First-principles data

| Crystal | Symmetry | Case | Method | min. optical phonon freq. at Γ (imag. as negative) [cm⁻¹] |
|---|---|---|---|---|
| ordered Sn<sub>1.5</sub>Si<sub>1.5</sub>Pb | P3m1 | - | PBEsol | 28.50 |
| tetradymite-type Sb<sub>2</sub>SeTe<sub>2</sub> | - | sheared by +2.25% between the [1-100] and [0001] axes | r²SCAN+D3(BJ) | 43.60 |